Simulation summary

r2SCAN+rVV10 run on Gd-doped wurtzite GaN with Gd on 8.33% of cation sites, (0001) film, -1% biaxial strain, one Ga44Gd4N48 SQS finished: density (ρ) = 6.477 g/cm³, effective polar phonon frequency perpendicular to the c axis = 544 cm⁻¹, effective polar phonon frequency (∥ c) = 508 cm⁻¹
r2SCAN+rVV10 run on Eu-doped monoclinic Hf0.5Zr0.5O2 (P21/c) with Eu on 6.25% of cation sites and charge-compensating vacancies on 1.56% of O sites, 0 GPa, Hf15Zr15Eu2O63 quasirandom supercell, single configuration finished: density (ρ) = 7.912 g/cm³, effective polar phonon wavenumber = 342 cm⁻¹
r2SCAN+rVV10 run on t-phase Hf0.5Zr0.5O2 (space group P42/nmc) with 6.25 cation% Ti, epitaxial constraint: polar phase (111), biaxial strain -2%, orientation of lowest energy for this phase, 1 SQS, Hf15Zr15Ti2O64 (remark: the tetragonal cell is distorted, and is tetragonal only on average) finished: density (ρ) = 7.945 g/cm³, effective polar phonon wavenumber = 288 cm⁻¹
r²SCAN run on amorphous Ti37Al27C36 (remark: not checked against measurements; a learned potential made the glass) finished: density = 3.90 g/cm³, rough bulk modulus = 140 GPa
r2SCAN+rVV10 run on Si-doped m-HfO2 (P21/c), 6.25 cat% Si, 0 GPa, Hf30Si2O64 quasirandom supercell, single configuration finished: density (ρ) = 9.782 g/cm³, effective polar phonon wavenumber = 349 cm⁻¹
r2SCAN+rVV10 run on Ca-doped monoclinic HfO2 (P21/c) with Ca on 3.12% of cation sites and charge-compensating vacancies on 1.56% of O sites, epitaxial constraint: polar phase (001), biaxial strain +1%, orientation of lowest energy for this phase, 1 SQS, Hf31CaO63 finished: density (ρ) = 9.878 g/cm³, effective polar phonon wavenumber = 334 cm⁻¹
r2SCAN+rVV10 run on monoclinic (P21/c) Hf0.25Zr0.75O2, stress-free, one quasi-random Zr24Hf8O64 cell finished: density (ρ) = 6.915 g/cm³, effective polar phonon wavenumber = 349 cm⁻¹
r2SCAN+rVV10 run on wurtzite-structure ZnO containing 4.17 at.% lithium and 4.17 at.% scandium relative to total cations, 0 GPa, Zn44Li2Sc2O48 quasirandom supercell, single configuration finished: density (ρ) = 5.527 g/cm³, effective polar phonon frequency perpendicular to the c axis = 407 cm⁻¹, effective polar phonon frequency (∥ c) = 377 cm⁻¹
rev-vdW-DF2 run on GeH4 crystal, crystallizing as discrete molecules in P212121, with Z = 4 for the primitive cell finished: D_calc = 1.830 g/cm³, shortest lattice parameter = 4.581 angstrom, second-largest lattice constant = 7.408 angstrom, largest lattice constant = 8.201 angstrom
rev-vdW-DF2 run on solid Y(C2H12B2N)3(thf) (C2H12B2N has SMILES [BH3-][N+]([BH3-])(C)C), molecular crystal, space group Pca21, 8 formula units per primitive cell finished: D_calc = 1.128 g/cm³, shortest lattice parameter = 10.226 angstrom, second-largest lattice constant = 20.276 angstrom, largest lattice constant = 21.379 angstrom
r2SCAN+rVV10 run on Zn0.67Mg0.33O (wurtzite), Ge content 2.08% of cation sites, compensating cation vacancies 2.08% of cation sites, 0 GPa, Zn30Mg16GeO48 quasirandom supercell, single configuration finished: density (ρ) = 4.704 g/cm³, effective polar phonon frequency perpendicular to the c axis = 430 cm⁻¹, effective polar phonon frequency (∥ c) = 390 cm⁻¹
r2SCAN+rVV10 run on Er-doped monoclinic HfO2 (P21/c) with Er on 6.25% of cation sites and charge-compensating vacancies on 1.56% of O sites, 0 GPa, Hf30Er2O63 quasirandom supercell, single configuration finished: density (ρ) = 10.015 g/cm³, effective polar phonon wavenumber = 343 cm⁻¹